Compound; Symmetry; Functional; Mixing enthalpy with respect to P42/mnm CdTe and P42/mnm HgTe [meV atom⁻¹]
Cd₃HgTe₄; Amm2; MS-PBEl; 3.975